DFT results

- Mg2Sn5 (P4/mbm, No. 127), (100) surface, 15.6 Å thick film: OFR2 work function φ 3.84 eV
- ScBi2InO6 (R3, No. 146): MACE-MPA-0+D3(BJ) (machine-learned potential) ΔEf -2.11 eV atom⁻¹